According to PBEsol, AlScLa2O6 in R-3 (+0.8% (0001) biaxial strain) (remark: without LO-TO splitting) has an ω_max(Γ) of 706 cm^-1.